{"formula": "isolated Hf adatom on Ir(100)", "xc": "DFT-PBEsol", "remark": "the same calculation in r2SCAN+rVV10 missed its lab check on metal adatoms", "adsorption energy from the free atom (negative if bound) [eV]": -9.339}